Computed values

Q: What does r2SCAN+rVV10 give for Cmcm LaRh(010) grown on P4̄2₁m barium trisulfide (100)?
A: The closest atomic contact across the interface is 2.28 Å and the interface dipole potential step ΔV is -1.47 eV.

Q: What does r2SCAN+rVV10 with HSE06 band edges give for indium(101) bonded to tin dioxide (110)?
A: The electron barrier height is -0.31 eV.

Q: What does r2SCAN meta-GGA give for InGaAs₂(110) covered by Sc₅Si₃?
A: The interfacial energy per unit area (γ_int) is -0.52 J m-2.

Q: What does r2SCAN with HSE06's opening give for a-SiO₂/largely crystalline HfO₂ with a layer of (Hg,Mo)O_x, Hg:Mo = 50:50 (remark: a learned potential made the glass)?
A: The calculated band gap E_g of the slab is 2.700 eV.

Q: What does r2SCAN+rVV10 give for P6/mmm LaZn5(11-21) on I-4 BAsO4(100)?
A: The closest atomic contact across the interface is 1.87 Å and the interface dipole potential step ΔV is -1.17 eV.

Task: estimate the r2SCAN+rVV10 result for Pnma NiSi(001) on Pnma Sr2Si(100) (remark: this method failed a lab check: work of separation).
Answer: work per unit area to separate the interface into two free surfaces 2.05 J m-2

Task: estimate the r2SCAN+rVV10 with HSE06 band edges result for R3̄ Pd₂₀Te₇(011̄2) on C2/m HgCdO₂(111̄) (remark: this method failed a lab check: a barrier's change between two metals on one substrate).
Answer: electron barrier height 0.16 eV and hole barrier height 1.69 eV

Task: estimate the r2SCAN+rVV10 with HSE06 band edges result for Fm-3m BaF2(111) on P63/mmc InSe(0001).
Answer: valence-band offset (BaF₂ minus InSe) -3.19 eV and conduction-band offset (BaF₂ minus InSe) 4.52 eV

Q: What does r2SCAN+rVV10 give for I41/amd YSi2(001) on R3m MoS2(0001)?
A: The closest atomic contact across the interface is 2.88 Å and the interface dipole potential step ΔV is -0.13 eV.

Q: What does r2SCAN with HSE06 band edges give for Fe₃Zn on top of a-ZrO₂ (remark: a learned potential made the glass; doubtful)?
A: The hole barrier height is 3.786 eV.

Task: estimate the r2SCAN meta-GGA result for cadmium telluride (110) covered by PdGa.
Answer: interfacial energy per unit area (γ_int) 0.99 J m-2

Q: What does r2SCAN meta-GGA give for silicon(111) covered by Hf₅Si₃, with interfacial Bi?
A: The interfacial energy per unit area (γ_int) is 1.40 J m-2.